Task: estimate the PBEsol result for Si: the Si(001) surface with 1 C, 1 O and 2 H added, structure 5e85c0.
Answer: energy from the start -0.39 eV

Task: estimate the PBEsol result for HfO2: polar orthorhombic HfO2 with 1 N, 1 Y and 1 H added, and 1 Hf and 1 O removed, in charge state −1, structure e8d128.
Answer: energy from the start -0.44 eV